Calculated properties

tetragonal Zn2HgCdTe4 [P-42m] was studied in SOGGA, where its me* equals 0.04 m_e.

Within DFT (PBEsol), monoclinic Mg2Ge2P3N [C2] is found to have a me* of 0.22 m_e.

Within HSEsol+SOC, orthorhombic ScSbGa2O6 [Pcc2] is found to have a me* of 1.21 m_e.

Within r2SCAN+D3(BJ), monoclinic Pt2HfS2Se4 [C2/m] (remark: doubtful) is found to have a me* of 0.74 m_e.